First-principles data

We ran r2SCAN with spin–orbit coupling on potassium lithium hafnium fluoride (KLiHfF$_6$) (P$\bar{3}$1c) and found that its valence spin splitting is 0.00 meV, its valence spin splitting coefficient α is 0.00 eV Å, its conduction spin splitting is 0.00 meV and its conduction spin splitting coefficient α is 0.00 eV Å.
We ran r2SCAN with spin–orbit coupling on NaGaNb(PO$_4$)$_3$ (R3c) and found that its valence spin splitting is 0.00 meV and its conduction spin splitting is 0.00 meV.
We ran r2SCAN with spin–orbit coupling on strontium calcium gold phosphide (SrCaAuP) (F$\bar{4}$3m) and found that its valence spin splitting is 0.00 meV, its valence spin splitting coefficient α is 0.14 eV Å, its conduction spin splitting is 22 meV and its conduction spin splitting coefficient α is 0.78 eV Å.
We ran r2SCAN with spin–orbit coupling on C16H15Cl2NO2S (P-1) and found that its valence spin splitting is 0.00 meV, its valence spin splitting coefficient α is 0.00 eV Å, its conduction spin splitting is 0.00 meV and its conduction spin splitting coefficient α is 0.00 eV Å.
We ran r2SCAN with spin–orbit coupling on lithium gallium oxide (Li$_5$GaO$_4$) (Pmmn) and found that its valence spin splitting is 0.00 meV, its valence spin splitting coefficient α is 0.00 eV Å, its conduction spin splitting is 0.00 meV and its conduction spin splitting coefficient α is 0.00 eV Å.
We ran r2SCAN with spin–orbit coupling on fibrous red P (P$\bar{1}$) and found that its valence spin splitting is 0.00 meV, its valence spin splitting coefficient α is 0.00 eV Å, its conduction spin splitting is 0.00 meV and its conduction spin splitting coefficient α is 0.00 eV Å.
When Na(H$_3$PO$_4$)(H$_2$PO$_4$) (P2$_1$/c) is calculated with r2SCAN with spin–orbit coupling, the valence spin splitting is 0.00 meV, the valence spin splitting coefficient α is 0.00 eV Å, the conduction spin splitting is 0.00 meV and the conduction spin splitting coefficient α is 0.00 eV Å.
We ran r2SCAN with spin–orbit coupling on sodium thallium indium chloride (NaTl$_2$In$_3$Cl$_6$) (C2/m) and found that its valence spin splitting is 0.00 meV, its valence spin splitting coefficient α is 0.00 eV Å, its conduction spin splitting is 0.00 meV and its conduction spin splitting coefficient α is 0.00 eV Å.
We ran r2SCAN with spin–orbit coupling on lithium magnesium chloride (Li$_2$Mg$_3$Cl$_8$) (C2/m) and found that its valence spin splitting is 0.00 meV, its valence spin splitting coefficient α is 0.00 eV Å, its conduction spin splitting is 0.00 meV and its conduction spin splitting coefficient α is 0.00 eV Å.
When double perovskite Cs$_2$AgInBr$_6$ (Fm$\bar{3}$m) is calculated with r2SCAN with spin–orbit coupling, the valence spin splitting is 0.00 meV, the valence spin splitting coefficient α is 0.00 eV Å, the conduction spin splitting is 0.00 meV and the conduction spin splitting coefficient α is 0.00 eV Å.
When inverse perovskite LiBaH$_3$ is calculated with r2SCAN with spin–orbit coupling, the valence spin splitting is 0.00 meV, the valence spin splitting coefficient α is 0.00 eV Å, the conduction spin splitting is 0.00 meV and the conduction spin splitting coefficient α is 0.00 eV Å.
We ran r2SCAN with spin–orbit coupling on Cu$_3$TaTe$_2$S$_2$ (Cmm2) and found that its valence spin splitting is 8 meV, its valence spin splitting coefficient α is 0.24 eV Å, its conduction spin splitting is 31 meV and its conduction spin splitting coefficient α is 0.48 eV Å.
When lithium scandium indium sulfide (LiScIn$_4$S$_8$) (R3m) is calculated with r2SCAN with spin–orbit coupling, the valence spin splitting is 0.00 meV and the conduction spin splitting is 0.00 meV.
We ran r2SCAN with spin–orbit coupling on Sn2As2Se5 (P-3m1) and found that its valence spin splitting is 0.00 meV, its valence spin splitting coefficient α is 0.00 eV Å, its conduction spin splitting is 0.00 meV and its conduction spin splitting coefficient α is 0.00 eV Å.
We ran r2SCAN with spin–orbit coupling on lithium magnesium fluoride (Li$_2$Mg$_3$F$_8$) (Cmce) and found that its valence spin splitting is 0.00 meV, its valence spin splitting coefficient α is 0.00 eV Å, its conduction spin splitting is 0.00 meV and its conduction spin splitting coefficient α is 0.00 eV Å.
When gallium tin fluoride (Ga$_2$SnF$_8$) (P$\bar{3}$m1) is calculated with r2SCAN with spin–orbit coupling, the valence spin splitting is 0.00 meV, the valence spin splitting coefficient α is 0.00 eV Å, the conduction spin splitting is 0.00 meV and the conduction spin splitting coefficient α is 0.00 eV Å.